First-principles data

the reaction SiH3Cl* → SiH2Cl* + H* on Si-terminated Mo3Si(110) precovered with 7.4 Br per nm², 1.35 nm² cell | optB88-vdW//rev-vdW-DF2 (remark: the same calculation in rev-vdW-DF2 missed its lab check on clean surfaces' barriers; the layer rearranges into a higher form than its reference, and a lower one may exist) | reaction barrier measured from the adsorbed reactant 1.07 eV | reverse E_a relative to isolated adsorbed products 0.40 eV | transition-state energy referenced to the vapor-phase reactant 0.73 eV
amorphous indium gallium oxide with an atomic In:Ga ratio of 1:5, Ga atom (with a share of the trapped electrons; neighbours O at 1.92, 1.93, 1.97 and 2.11 Å; nearest metal Ga at 2.50 Å; 1.78 Å from the defect) at an O vacancy holding one H (charge -1; as H on metal; the missing O was bonded to 3 Ga; nearest metals Ga at 1.8 Å, Ga at 1.8 Å, Ga at 2.0 Å, Ga at 3.3 Å and Ga at 3.6 Å) | LAK on r2SCAN geometries (remark: such values missed their lab check; a learned potential made the glass; metals trap two of the electrons, and in HSE06 such forms are almost never as stable as charge +1) | quadrupole interaction constant C_Q of the ⁷¹Ga nucleus 23.7 MHz | asymmetry parameter η of the electric field gradient tensor 0.78
4H-silicon carbide, complex of Si on the C site and a Mg-on-Si substitution, on the quasi-cubic site of C and the quasi-cubic site of Si, net spin 1 μB at charge -1 and 0 μB at charge -2 | HSE06 (remark: the pair isn't bound at some charges) | mass-weighted lattice relaxation ΔQ between the -1 and -2 charge states 0.80 amu^½ Å | maximum atomic displacement between charge states -1 and -2 0.06 angstrom
polar orthorhombic (Pca21) HfO2 with Y on 3.12% of the cation sites and H on 1.56% of the anion sites, stress-free, one quasi-random Hf31YO63H cell | r2SCAN+rVV10 | cell volume divided by the number of cation sites 33.24 Å^3 | average anion off-centring along the polar direction, relative to the fluorite sites 0.283 angstrom
reactant complex (RC) for the ligand-exchange reaction HfHF3 + BH3 → HfH2F2 + BH2F in the gas phase, singlet state | PBE0-D3(BJ)//ωB97X-D3(BJ) (remark: not checked against measurements) | H − H(separated reactants) at 298 K -212.7 kJ/mol
amorphous HfO2 surface at a coverage of 6.7 OH per nm², C atom (in a molecule with no bond to the surface; bonded to 3 H and C; one of 2 alike) of intact adsorbed Ru(EtCp)2, adsorbed at an areal density of 0.84/nm² | PBEsol ΔSCF on r2SCAN+rVV10 geometries (remark: its lab check passed, but had no case like this; one small patch, and a learned potential made the glass) | BE(C 1s) relative to E_vac of the surface prior to adsorption (single-line experimental calibration) 289.10 eV
acidic Ge–N hydrolysis of GeF3-NH2 (oxidized Ge nitride surface cluster) with H3O⁺(aq), associative attack at 1 molar etchant, with 3 more water molecules included explicitly | PBE0-D3(BJ)/SMD//B3LYP-D4 (remark: this method missed its lab check) | fourth-TS Gibbs energy measured from the separated reactants, Ge-N breaks and 2 H transfers, 25 °C 39.4 kJ/mol | Gibbs free energy of the product complex relative to the separated reactants at 25 °C -54.4 kJ/mol
wurtzite GaN [P63mc], P on N's site next to interstitial Ga, net spin 0 μB at charge +3 and 1 μB at charge +2, in a metastable form at charge +3 | DD-r2SCAN (remark: one charge is never the lowest (negative U); such barriers missed their lab check, and real ones can be far lower) | ΔE_b for electron capture, q = +3 (classical, from potential energy curves along the configuration coordinate) 0.67 eV | Marcus electron-capture barrier, q = +3 0.20 eV | classical hole capture barrier at charge +2 from the configuration coordinate diagram 0.60 eV | Marcus-theory energy barrier to hole capture, initial charge +2 0.43 eV
amorphous In-Zn oxide (In:Zn = 1:5), metal with a share of the trapped electrons at an O vacancy (charge 0) | LAK ΔSCF on r2SCAN geometries (remark: not checked against measurements; a learned potential made the glass; some sites may ionize in a larger cell; some sites include a lasting rearrangement of the glass) | In 3d BE shift vs. the defect-free film's In mean (average of 11 In sites) -0.29 eV | In 3d BE shift vs. the defect-free film's In mean (lowest of 11 In sites) -1.03 eV | highest In 3d core-level shift among 11 In sites, relative to the mean In 3d binding energy of the defect-free film 0.05 eV | intersite spread in the chemical shift of the In 3d photoelectron binding energy (1σ, restricted to the 11 sites where that atom is In) 0.30 eV | mean shift in In 3d core-electron binding energy (ΔCEBE) across the 5 sites whose first coordination shell is 3 O, measured from the In average in the defect-free film -0.15 eV | mean shift in In 3d core-electron binding energy (ΔCEBE) across the 5 sites whose first coordination shell is 4 O, measured from the In average in the defect-free film -0.42 eV
zinc-blende SiGe [F-43m], vacancy of Ge next to interstitial O, an ordered alloy, net spin 0 μB at charge 0 and 1 μB at charge -1, in a metastable form at charge -1 | HISS (remark: such values missed their lab check) | FWHM at 0 K of the luminescence from electron capture by a centre of charge 0 0.12 eV | emission FWHM at 0 K for hole capture in charge state -1 0.10 eV
reaction Cu(hfac)* → Cu(CF3C(O)CC(CF3)O)* + H* on Al/Cu-terminated θ-CuAl2(101), hfac: hexafluoroacetylacetonate | harmonic transition-state theory on RPBE//rev-vdW-DF2 (remark: the barrier may be too low, as DFT didn't follow the whole path) | log10 of the forward rate coefficient in s⁻¹ at 200 °C -4.7 | log10 of the forward rate coefficient in s⁻¹ at 300 °C -1.4 | log10 of the forward rate coefficient in s⁻¹ at 400 °C 0.8 | common logarithm of the rate constant of the back reaction in s⁻¹ per site, at 300 °C and unit coverages 1.1
galena (lead sulphide) [Fm-3m], Zr-on-Pb substitution, at the chemical-potential limit giving the lowest formation energy, Δμ(Zr) = -2.82 eV, Δμ(Pb) = 0 eV (elemental references) | r2SCAN+rVV10 with HSE06 band edges (remark: not checked against measurements) | formation energy in the +2 charge state with the Fermi level at the valence band maximum -1.06 eV | formation energy ΔE_f with the Fermi level at the center of the bandgap -0.26 eV
IrF6 on Al/Ir-terminated IrAl(110) in the presence of preadsorbed fluorine (9.8 × 10¹⁴ atoms/cm²), A = 1.02 nm² | RPBE//rev-vdW-DF2 (remark: the same calculation in rev-vdW-DF2 missed its lab check on clean surfaces; the surface itself rearranges; an adsorbed state may be short-lived; it may split as it lands; the layer has a lower arrangement that the search missed; the search may have missed a lower arrangement of the layer; may include a further rebuilding of the surface) | adsorption energy, with more negative values meaning stronger binding -2.99 eV
O vacancy with added 2 H near the interface of amorphous Al2O3 on ZnO(11-20), z = 0.5 Å into amorphous Al2O3, with z = 0 at interface 1 | HSE06 (remark: one site in one model; this method missed its lab check) | A_iso(1H) of the atom with the highest spin population, q = +1 920.8 MHz
amorphous oxide with a metal composition of In:Ga:Zn = 5:1:3, O atom (bonded to 1 Ga and 2 Zn; to 1 In, 1 Ga and 1 Zn without the defect; 2.97 Å from the defect) at interstitial H (charge -1; as a hydroxyl; nearest metals Ga at 2.3 Å, Zn at 2.4 Å, In at 2.7 Å, Zn at 2.8 Å and In at 2.9 Å) | HSE06 on r2SCAN geometries (remark: such values missed their lab check; a learned potential made the glass; it may ionize in a larger cell; metals trap two of the electrons, and in HSE06 such forms are almost never as stable as charge +1; includes a lasting rearrangement of the glass) | ¹⁷O quadrupole coupling C_Q (eQV_zz/h) 4.52 MHz
Σ5 (001) coincidence-site-lattice twist boundary decorated with copper in body-centred cubic molybdenum, on Mo sites, solute coverage 1.01 atoms/nm² | r2SCAN + Landauer transport (remark: this method missed its lab check on pure metals' clean boundaries; may not be converged) | segregation-induced change in GB specific resistance 0.010 fΩ m² | resistance-area product 1.12 fΩ m² | average probability of electron reflection 58.2 % | Landauer conductance divided by cross-sectional area 0.5174 ×10¹⁵ S/m²
SiHCl3 adsorbed on the Co/Si-terminated (100) surface of CoSi precovered with 0.6 iPr-dad per nm², 1.56 nm² cell, iPr-dad: 1,4-diisopropyl-1,4-diazabutadiene | optB88-vdW//rev-vdW-DF2 (remark: the same calculation in rev-vdW-DF2 missed its lab check on clean surfaces) | adsorption energy, with more negative values meaning stronger binding -1.82 eV
rhodium silicide [P213], cleavage along the (100) plane, B20 structure, split where atomic planes are 1.43 Å apart, Rh and Si exposed on either face | r2SCAN | decohesion energy without relaxation at a separation of 0.15 Å beyond the equilibrium interplanar spacing 0.129 J/m² | decohesion energy without relaxation at a separation of 0.3 Å beyond the equilibrium interplanar spacing 0.424 J/m² | decohesion energy without relaxation at a separation of 0.45 Å beyond the equilibrium interplanar spacing 0.787 J/m² | decohesion energy without relaxation at a separation of 0.6 Å beyond the equilibrium interplanar spacing 1.162 J/m² | decohesion energy without relaxation at a separation of 0.8 Å beyond the equilibrium interplanar spacing 1.625 J/m² | decohesion energy without relaxation at a separation of 1.05 Å beyond the equilibrium interplanar spacing 2.102 J/m²
h-BN [P63/mmc], Mg on B's site next to N on B's site, at the measured lattice, charge -1, atom: Mg with 4 N at 1.89 to 2.24 Å, part of the defect | r2SCAN | ground-state q_Bader(Mg) 1.61 e
alpha-gallia, interstitial Au atom, under the most favourable growth conditions for the dopant, Δμ_Au = 0 eV relative to the elemental phase | r2SCAN with HSE06 band edges (remark: a lower state may be missing; not checked against measurements) | formation energy in the +1 charge state with the Fermi level at the valence band maximum 4.64 eV | formation energy in the -1 charge state with the Fermi level at the valence band maximum 13.21 eV
bare Al(111), F atom (bonded to Al of the surface; one of 2 alike) of reacted XeF2 (split into Xe (with no bond to the surface) and 2 × F (on Al)), coverage 0.91 per nm² | r2SCAN ΔSCF on r2SCAN+rVV10 geometries (remark: its lab check passed, but had no case like this; other products may be lower) | BE(F 1s) relative to the Fermi edge with single-line experimental calibration 683.82 eV
TS(MoOF4 + Si2Cl6 → MoO(SiCl3)F3 + SiCl3F, gas-phase silylation), via the spin-singlet route | ωB97X-D3(BJ) | imaginary frequency magnitude 135 1/cm | Mo···Cl separation in the additional bonding contact between the reactants 2.73 angstrom | MBO of the extra Mo–Cl bond between the two reactants 0.45 | Hirshfeld partial charge summed over the first reactant's atoms 0.16 e
amorphous oxide with a metal composition of In:Ga:Zn = 1:3:6, O atom (neighbours Zn at 1.95 Å (which has 4 O), Zn at 2.00 Å (4 O), Zn at 2.11 Å (4 O), In at 2.52 Å (4 O); 4.33 Å from the defect) at an O vacancy holding one H (charge 0; as H on metal; the missing O was bonded to 1 In, 1 Ga and 2 Zn; nearest metals Ga at 1.9 Å, Zn at 2.0 Å, Zn at 2.3 Å, In at 2.8 Å and Ga at 3.6 Å) | r2SCAN (remark: not checked against measurements; a learned potential made the glass; it may ionize in a larger cell; this form is never the stable one in HSE06) | isotropic ¹⁷O hyperfine constant a_iso -147 MHz | ¹⁷O HFC tensor principal value of least magnitude -134 MHz | intermediate-magnitude principal value of the ¹⁷O hyperfine tensor -134 MHz | oxygen-17 principal hyperfine parameter A of largest magnitude -174 MHz
bixbyite In2O3 [Ia-3], F on O's site next to Zn on In's site, in its lowest form at each charge | DD-r2SCAN (remark: not checked against measurements) | Ω_rel for q = +1 with E_F at the valence-band maximum -2.2 Å^3 | relaxation volume of the defect with charge +1, electron chemical potential at the CBM 3.5 Å^3
the reaction CH3CHCH2N(CH3)CH3* → CH3N(CH3)CH2CHCH2* + H* on Ni/Si-terminated NiSi(010) (axes b < a < c) | RPBE//rev-vdW-DF2 (remark: not checked against measurements) | reaction energy for separately adsorbed reactants and products -0.19 eV
amorphous indium zinc oxide with an atomic In:Zn ratio of 5:1, In atom (bonded to 6 O; 3.77 Å from the defect) at an O vacancy holding one H (charge +1; as H on metal; the missing O was bonded to 4 In; nearest metals In at 2.1 Å, In at 2.2 Å, In at 2.2 Å, In at 2.4 Å and In at 3.8 Å) | r2SCAN (remark: such values missed their lab check, which had only other elements; a learned potential made the glass; includes a lasting rearrangement of the glass) | ¹¹⁵In quadrupolar coupling constant C_Q 140 MHz | asymmetry parameter η of the electric field gradient tensor 0.86
HfZrO4 [Pc], Al on Hf's site next to Y on Hf's site, polar orthorhombic phase, Hf and Zr in alternate (001) planes, charge -1, spin 1/2, about C1 symmetry, nucleus: Y with 7 O at 2.14 to 2.56 Å, part of the defect, 2.56 Å from the atom with the most spin | DD-PBE0 on HSE06 geometries (remark: this charge is never the stable one) | Voronoi spin population of the atom 0.001 electrons
carbon-doped oxide (SiCOH) with one CH3 per Si (amorphous Si22C22O33H66 model), reaction Si-O + H2S → Si-SH + H-O of one molecule with one Si-O bond, one typical bond, r = 1.61 Å, θ(Si–O–Si) = 149°, nearest neighbors of attacked Si: 3 O and 1 C, of leaving O: 2 Si | rev-vdW-DF2 on r2SCAN+rVV10 geometries (remark: not checked against measurements; the glass is a bond-switching model) | initial-state energy (molecule next to the bond) referenced to the free gas and the bare glass -0.43 eV
gaseous TeH(OtBu), name: (tert-butoxo)hydridotellurium | ωB97X-D3(BJ) | center-to-ligand Te-H separation 1.662 angstrom | Te–O interatomic distance 1.950 angstrom | ∠H–Te–O 96 deg
amorphous oxide with a metal composition of In:Ga:Zn = 1:4:1, O vacancy (charge +1; the missing O was bonded to 3 Ga; nearest metals Ga at 1.8 Å, Ga at 2.1 Å, Ga at 3.0 Å, Zn at 3.1 Å and Ga at 3.5 Å) | HSE06 on r2SCAN geometries (remark: not checked against measurements; a learned potential made the glass; this form is never the stable one in HSE06) | standard deviation σ of the entire In, Ga and H hyperfine pattern in ESR 107.0 mT | residual In, Ga and H hyperfine-induced ESR width without the dominant nucleus (SD of the full spectrum about its centre) 33.3 mT | spin participation ratio (as a fraction of a cell of about 170 atoms) 0.028
Pca2₁ ZrO2 with Al on 3.12% and V on 3.12% of the cation sites, 0 GPa, Zr30AlVO64 quasirandom supercell, single configuration | PBEsol (remark: not checked against measurements) | average ion-clamped dielectric constant ε_∞ 5.58
amorphous In-Ga oxide (In:Ga = 2:1), O atom (bonded to 4 In; 2.93 Å from the defect) at an O vacancy (charge +2; the missing O was bonded to 2 In and 1 Ga; nearest metals Ga at 2.0 Å, In at 2.2 Å, In at 2.6 Å, In at 3.0 Å and Ga at 3.4 Å) | LAK on r2SCAN geometries (remark: such values missed their lab check; a learned potential made the glass; the sign means little, as η is near 1) | ¹⁷O quadrupole coupling C_Q (eQV_zz/h) -2.20 MHz